DFT results

Task: estimate the HSE06 on r²SCAN geometries result for an In atom (neighbours O at 2.04, 2.06, 2.11, 2.23 and 2.29 Å; nearest metal In at 3.19 Å; 2.81 Å from the defect) at interstitial H (charge 0; as H on metal; nearest metals In at 2.1 Å, In at 2.7 Å, In at 2.8 Å, Zn at 3.0 Å and In at 3.4 Å) in low-density amorphous InGaZnO4 (5.53 g/cm³) (remark: a learned potential made the glass; this form is never the stable one in HSE06).
Answer: l = 0 component of the spin population in the atom's PAW augmentation sphere -0.002 electrons, p-orbital spin population in the atom's PAW sphere -0.001 electrons and d-projected spin population within the atomic PAW sphere 0.002 electrons